{"formula": "SrLa₅Au₆", "sg": "C2/m", "case": "point defect Ga_Au (next to 6 Au, 6 La and 2 Sr), 1 in 18", "xc": "r2SCAN+rVV10", "density of states within about 0.4 eV of the Fermi energy [states/eV per atom]": 0.721}
{"formula": "MgRhPdZn", "sg": "F4̄3m", "case": "(110)-oriented surface, 4.3 Å film", "xc": "HISS+SOC", "theoretical E_g [eV]": 0.00}